Simulation summary

| Formula | System | Theory | Remark | d$_{min}$(Al–O) [angstrom] | Largest bond length d(Al–O) [angstrom] | Distance from surface Al to the bonded F atom of the adsorbate [angstrom] |
|---|---|---|---|---|---|---|
| clean α-Al$_2$O$_3$(0001) | surface Al atom (bonded to 3 O, and to F of the adsorbate; 0.4 Å above the adsorbate-free surface's top heavy atom) beside intact adsorbed SiF2, at a coverage of 0.73/nm² | r²SCAN+rVV10 | partly dissociated, with a bond stretched by over 18%; at best metastable, as a reacted form is lower | 1.70 | 1.81 | 1.81 |